First-principles data

Compound; Space group; Functional; Result
HfAu₃ intermetallic; I4/mmm; r²SCAN; "interband ε2 (3 eV) 10; interband ε2 (5 eV) 9.9"
hafnium titanium nitride (Hf₂TiN₂); C2/m; r²SCAN; "states at the Fermi level per eV per atom of its element (Hf 5d) 0.44; states at the Fermi level per eV per atom of its element (Ti 3d) 0.74; states at the Fermi level per eV per atom of its element (N 2p) 0.072"
nickel aluminum boride (Ni₅AlB₂); Immm; r²SCAN; "mean Bader charge (Ni) -0.26 e; mean Bader charge (Al) 1.71 e; mean Bader charge (B) -0.20 e"
ZrIrPdGa intermetallic; I4̄m2; r²SCAN; bulk modulus 194 GPa